We ran the study of doping limits (r2SCAN, against HSE06's band edges) on ordered Ga$_{0.75}$Al$_{0.25}$P (space group I$\bar{4}$2m, tetragonal) and found that its n-type doping limit below the conduction-band bottom is -0.321 eV and its p-type doping limit above the valence-band top is -0.39 eV.

We ran r2SCAN on Cr2MoO6 (space group P42/mnm) and found that its net magnetic moment is 0.00 μB/atom.

When the (010) face of Pd$_{13}$Te$_2$ (space group P$\bar{1}$, triclinic) is calculated with r2SCAN, the adsorption energy of H by r2SCAN is -0.67 eV, the adsorption energy of OOH by r2SCAN is 3.693 eV and the adsorption energy of H less that of OOH by r2SCAN is -4.36 eV.

We ran the study of a defect (r2SCAN, against HSE06's band edges, with one trapped carrier's self-interaction removed) on the $\mathrm{Ag_{i}}$ defect in BeS$_4$Zn$_3$ (space group R3m, rhombohedral) and found that its defect's formation energy in mid-gap, under the growth that favours it is 2.09 eV and its interstitial's formation energy in mid-gap, from its element is 2.09 eV.

When the neutral $\mathrm{V_{O}}$ defect in NaNdO$_3$Pd (space group C2/m, monoclinic) (O-rich) is calculated with r2SCAN, the formation energy is 2.79 eV.

When the (11$\bar{2}$) face of OsTa$_5$ (space group C2/m, monoclinic) is calculated with r2SCAN, the work function is 4.70 eV.

When the (0001) surface of Li2MnBr6 (space group R-3) is calculated with r2SCAN+rVV10, the ionization energy is 7.34 eV.

We ran r2SCAN on ScRhSi (space group Pnma) and found that its bulk modulus is 159 GPa.

We ran the study of a defect (r2SCAN+rVV10, along one configuration coordinate) on the $\mathrm{Mo_{Se}}$ defect in Au$_2$O$_{10}$Se$_3$ (space group Cmc2$_1$, orthorhombic) and found that its width of the defect's emission band at half its height, at 300 K is 0.67 eV and its defect's Huang-Rhys factor is 16.7.

We ran r2SCAN on the (10-1) surface of Sc6GeS5 (space group C2/m) and found that its surface energy is 0.67 J/m2.

When the (001) face of ordered Mg$_{0.2}$Cd$_{0.8}$O (space group I4/m, tetragonal) is calculated with r2SCAN, the ionization energy is 4.94 eV.

We ran r2SCAN on the (111) surface of Hf6Pd7Al16 (space group Fm-3m) and found that its surface energy is 1.69 J/m2.

When the $\mathrm{N_{i}}$ defect in α-mercury(II) sulfide is calculated with r2SCAN+rVV10, against HSE06's band edges, the defect's donor level, below the conduction-band bottom is 1.56 eV, the defect's acceptor level, above the valence-band top is 1.37 eV and the defect's deepest level, from the nearer band edge is 0.84 eV.

When N$_{24}$Nb$_7$SbZn$_{16}$ (space group Pm, monoclinic) is calculated with r2SCANh, the calculated band gap is 3.15 eV.

When the (110) surface of Pr2CuAg (space group P4/mmm) is calculated with r2SCAN, the work function is 2.95 eV.

We ran r2SCAN on Ba$_3$O$_4$Zn (space group R$\bar{3}$c, rhombohedral) and found that its binding energy of a hydrogen-like donor is 52.8 meV, its orbital radius of a hydrogen-like donor is 6.35 Å and its static permittivity that screens a point charge is 22.5.

When the neutral $\mathrm{V_{Sn}}$ defect in Ru$_3$Sn$_2$Ti$_2$ (space group R3m, rhombohedral) is calculated with r2SCAN, the change of the net moment by a vacancy is 0.00 μB.

When the (010) face of CuKS$_3$Zr (space group Cmcm, orthorhombic) is calculated with r2SCAN+rVV10, the surface energy is 0.45 J/m2.

We ran r2SCAN on GeHg$_2$P$_4$Si (space group I$\bar{4}$, tetragonal) and found that its density is 5.98 g/cm³, its energy above competing phases is 5 meV/atom and its cohesive energy is 2.94 eV/atom.

When CdHg$_2$S$_4$Zn (space group I$\bar{4}$, tetragonal) is calculated with r2SCAN+rVV10, the formation energy is -0.53 eV/atom.

When As$_2$CoO$_6$ (space group P$\bar{3}$1m, trigonal) is calculated with r2SCAN+U+rVV10, the bulk modulus is 176 GPa.

We ran r2SCAN+U on O$_{13}$Sr$_2$Ti$_6$ (space group C2/m, monoclinic) and found that its calculated band gap is 0.80 eV.

When BiO$_9$V$_3$ (space group C222$_1$, orthorhombic) is calculated with r2SCAN, the formation energy is -2.27 eV/atom.

We ran HSE06 on AlBa$_2$Te$_5$Y (space group Cmc2$_1$, orthorhombic) and found that its calculated least direct gap is 1.75 eV.